Computed values

Within HSE, tetragonal Cs2NbSeCl5(100) surface [I4mm, no. 107] (10.9-Å-thick slab) is found to have an average nearest-neighbour interatomic distance of 2.669 Å, a slab thickness between the outermost nuclei of 10.81 Å and a minimum interatomic distance of 2.310 Å.

A freestanding sheet of InCl3 was studied in GGA-PBEsol, where its valence band maximum below the vacuum level equals 8.1 eV.